- monoclinic Ba2Mg6In [C2/m, No. 12], Sr-on-Ba substitution, 1 of 8 replaced: r²SCAN+SOC (remark: doubtful: it includes the strain energy of another functional's geometry) energy of substitution 0.02 eV